{"compound": "Cs2Cd2SPo2", "space_group": "C2/m", "system": "neutral Cd vacancy, 28-atom cell", "method": "r²SCAN", "remark": "doubtful: the moment doesn't fit the electron count, so bands are partly filled on this k-mesh", "total spin magnetic moment of the cell [μ_B]": 0.668, "maximum site-projected spin moment [μ_B]": 0.159}
{"compound": "Hf₃Zr₄N₇", "space_group": "R3", "system": "Cl_N center (site 2 of 3), 1 in every 14 substituted", "method": "PBEsol", "electronic density of states near the Fermi level (within about 0.4 eV) [states/eV per atom]": 0.340}